{"compound": "C15H11NO", "space_group": "P-1, No. 2", "method": "r²SCAN+rVV10", "electron effective mass [electron masses]": 5.00}
{"compound": "Cu2Mg7O9", "space_group": "P-1, No. 2", "method": "r2SCAN", "electron effective mass [electron masses]": 7.20}
{"compound": "Ca2PbCl6", "space_group": "P-31m, No. 162", "method": "r²SCAN+rVV10", "electron effective mass [electron masses]": 1.60}
{"compound": "PuVO5", "space_group": "C2/c, No. 15", "method": "r2SCAN", "electron effective mass [electron masses]": 12.00}
{"compound": "Rb2HfS3", "space_group": "Cmcm", "method": "r²SCAN+rVV10", "electron effective mass [electron masses]": 0.71}
{"compound": "Cs2Mg(SCN)4·2H2O", "space_group": "C2/c", "method": "r²SCAN+rVV10", "electron effective mass [electron masses]": 1.80}
{"compound": "KHgAuSe2", "space_group": "P2/c, No. 13", "method": "r²SCAN+rVV10", "electron effective mass [electron masses]": 0.52}
{"compound": "HfSnO4", "space_group": "I41md", "method": "r2SCAN", "electron effective mass [electron masses]": 0.36}
{"compound": "C11H12O2S2", "space_group": "P21, No. 4", "method": "r²SCAN+rVV10", "electron effective mass [electron masses]": 3.60}
{"compound": "SrHf(PO4)2", "space_group": "P-3, No. 147", "method": "r2SCAN", "electron effective mass [electron masses]": 1.10}
{"compound": "CrTi2O5", "space_group": "P-1, No. 2", "method": "r²SCAN+U", "electron effective mass [electron masses]": 4.10}
{"compound": "FrTiCl3", "space_group": "C2/m, No. 12", "method": "r²SCAN+U+rVV10", "electron effective mass [electron masses]": 15.00}